bare GaAs(110) following bromine adsorption, 17.7 × 10¹⁴ cm⁻² Br added, cell area 1.35 nm² | r2SCAN+rVV10 (remark: a lower structure may exist; a rebuilt layer, which a real surface needn't reach) | number of broken back bonds in the cell: 38
initially bare Si(100), with buckled dimers (p(2×2)), after adsorbing 5.1 HCl per nm², 1.18 nm² cell | r2SCAN+rVV10 (remark: a rebuilt layer, which a real surface needn't reach) | number of broken back bonds in the cell: 3
initially clean rutile GeO2(110) with 0.9 O atoms per nm² each replaced by 2 Cl atoms, cell area 1.07 nm² | r2SCAN+rVV10 (remark: sensitive to the slab's thickness) | number of broken back bonds in the cell: 0
C54-type TiSi2(001), clean and reconstructed, after I adsorption at 3.8 nm⁻², cell area 1.57 nm² | r2SCAN+rVV10 (remark: a rebuilt layer, which a real surface needn't reach; r2SCAN+rVV10's magnetism here may be an artefact) | number of broken back bonds in the cell: 15